Computed values

## hexagonal tantalum diboride [P6/mmm], Ca-for-Ta substitution (Ca_{Ta})
PBEsol on r2SCAN geometries results
remark: not checked against measurements
dissolution energy of Ca with elemental bulk Ca and Ta as reference states: 0.34 eV

## cubic cobalt monosilicide [P213], B20 structure, shear on the (001) plane in the [110] direction, all other stress components relaxed to zero
r2SCAN results
ΔV/V0 at shear strain γ = 1.4%: 0.0 %
ΔV/V0 at shear strain γ = 3.5%: 0.1 %
ΔV/V0 at shear strain γ = 7%: 0.3 %
ΔV/V0 at shear strain γ = 10.5%: 0.6 %
ΔV/V0 at shear strain γ = 14%: 1.0 %
ΔV/V0 at shear strain γ = 17.5%: 1.5 %

## acid (H3O⁺) hydrolysis of the Zr–O bond of the Zr silicate cluster model Zr(OSiH3)2(OH)–OSiH3 in water, reactants plus 3 explicit H2O, etchant conc. 1 M, hydrolysis route
B3LYP-D4/C-PCM results
remark: this method missed its lab check; the metal has fewer neighbors than in many solids, so may react far more easily than its film; the metal may hold too few waters; ωB97M-V's barriers on metals are below measured ones; forms with a further bridge, which can be much lower, were left out
Gibbs free energy at 25 °C of the upper point relative to the lower point (points taken from the ωB97M-V barrier): 59.3 kJ mol⁻¹

## clean W(110), band of the C-H stretch of CH bonded to two C and two W (mixed with the C-H stretch of CH bonded to two C and W; one mode per cell) at the reacting site after the step aniline → NHPh* + H* (aniline dissociates at a bond to H), 1.1 nm² supercell
rev-vdW-DF2 results
remark: the product may have lower forms
average length of the bonds undergoing the stretching vibration: 1.101 angstrom

## the reaction CH3OH* → CH3* + OH* on Mo(321) precovered with 1.2 C6H6 per nm², 1.67 nm² cell
optB88-vdW//rev-vdW-DF2 results
remark: not checked against measurements
reaction energy E_rxn, non-interacting separate adsorbates: -2.24 eV

## the reaction CHNH* → CH* + NH* on Al-terminated Ni2Al3(10-11)
r2SCAN+rVV10//rev-vdW-DF2 results
remark: the same calculation in rev-vdW-DF2 missed its lab check
reaction barrier measured from the adsorbed reactant: 1.46 eV

## cubic RuTi [Pm-3m], Si impurity, rich limits from the elemental reference phases or the onset of spontaneous vacancy formation, neglecting secondary compound phases
PBEsol on r2SCAN geometries results
remark: the same calculation in r2SCAN missed its lab check; this route is in doubt
Ru-rich equilibrium activation enthalpy of diffusion via V_Ru, with its most stable site as the zero of energy: 9.10 eV
equilibrium Ea for Ti-vacancy-assisted diffusion from the ground-state site, Ru-rich: 4.92 eV
equilibrium Ea for Ru-vacancy-assisted diffusion from the ground-state site, Ti-rich: 5.02 eV
Ti-rich equilibrium activation enthalpy of diffusion via V_Ti, with its most stable site as the zero of energy: 6.88 eV

## the reaction TiCl* → Ti* + Cl* on Al-terminated Al3Ti(110) precovered with 10.7 C per nm², 1.4 nm² cell
optB88-vdW//rev-vdW-DF2 results
remark: the same calculation in rev-vdW-DF2 missed its lab check on clean surfaces' barriers; the layer has a lower arrangement that the search missed; the surface itself rearranges; may include a further rebuilding of the surface
difference in gas-referenced transition-state energy between the covered and clean surfaces (covered − clean): -2.95 eV

## aluminum nitride, Co-for-Al substitution (Co_{Al}), charge -1, spin 3/2, about C3v symmetry, nucleus: Al with 4 N at 1.84 to 1.91 Å, 3.11 Å from the atom with the most spin, mean of 6 alike
DD-PBE0 on HSE06 geometries results
remark: the isotropic part lacks core polarization
isotropic hyperfine parameter a for ²⁷Al: 1.14 MHz
²⁷Al dipolar hyperfine coupling b (A∥ = a_iso + 2b): 0.56 MHz

## gas-phase ligand exchange between PtH2F4 and BH3 to form PtH3F3 and BH2F
ωB97M-V//ωB97X-D3(BJ) results
remark: not checked against measurements; a species has a lower, rearranged form; strong spin-orbit coupling is left out
enthalpy of reaction at 298 K: 109.0 kJ mol⁻¹
reaction Gibbs energy ΔrG at 100 °C and 1 bar: 99.1 kJ mol⁻¹
reaction Gibbs energy ΔrG at 200 °C and 1 bar: 96.7 kJ mol⁻¹
reaction Gibbs energy ΔrG at 300 °C and 1 bar: 94.4 kJ mol⁻¹
reaction Gibbs energy ΔrG at 400 °C and 1 bar: 92.0 kJ mol⁻¹

## gaseous MoMeF2, name: difluoro(methyl)molybdenum
binary-encounter-Bethe (BEB) theory on Hartree-Fock orbitals with an ωB97M-V threshold results
remark: not checked against measurements
total ionisation cross section σ_ion for 10 eV electrons: 0.0573 Å²
total ionisation cross section σ_ion for 12 eV electrons: 0.249 Å²

## F/Si(111) (1 ML, one F on each top Si), Cl atom (in C2H6AlCl; bonded to Al, and to Si of the surface) of reacted AlMe2Cl (turned into C2H6AlClF (with F from the slab, on Si)), at a coverage of 0.87/nm²
r2SCAN ΔSCF on r2SCAN+rVV10 geometries results
remark: not checked against measurements; an idealized termination; other products may be lower
EB(Cl 2p3/2) minus EB of Cl bonded to Al in gaseous AlMe2Cl: 0.68 eV
initial-state part of the Cl 2p3/2 shift (relative to Cl bonded to Al in gaseous AlMe2Cl): 2.91 eV
final-state (screening) part of the Cl 2p3/2 shift (relative to Cl bonded to Al in gaseous AlMe2Cl): -2.23 eV

## clean Ag(111), ordered monolayer of the alcohol C8H18O (R-OH → RO* + ½ H2, R = octyl), Γ = 5.56 molecules nm⁻², 2/cell
r2SCAN+rVV10 on rev-vdW-DF2 geometries results
remark: this kind of calculation missed its lab check; such changes were mostly too negative
WF shift vs. uncoated substrate: -0.65 eV

## H interstitial in amorphous In2O3, 180-atom supercell, sample 5
HSE06 + transition-state theory with r2SCAN prefactors results
remark: a learned potential made the glass; the activation energy is too high, to judge by measurements
log10 of the Arrhenius prefactor of the diffusivity in cm²/s for charge +1 between 100 and 400 °C: -1.2

## RuSi [Pm-3m], neutral Si vacancy, rich limits set by the pure elements or spontaneous vacancies, ignoring other compounds
r2SCAN results
remark: not checked against measurements
energy of formation at Ru-rich chemical potentials: 0.00 eV
energy of formation at Si-rich chemical potentials: 0.27 eV

## single Mg atom adsorbed on Ir(111)
transition-state theory on RPBE with r2SCAN+rVV10's prefactor results
remark: the same calculation in r2SCAN+rVV10 missed its lab check on barriers
hop frequency per pathway in the easiest direction at 25 °C: 4.3e+10 s⁻¹
hop frequency per pathway in the easiest direction at 100 °C: 1e+11 s⁻¹